At the GGA-PBEsol level, In2Al4P3Sb3 [P3m1, trigonal] ((11-20) in-plane biaxial strain of -1%) (remark: without LO-TO splitting) shows a highest Γ-point phonon frequency of 438 cm⁻¹.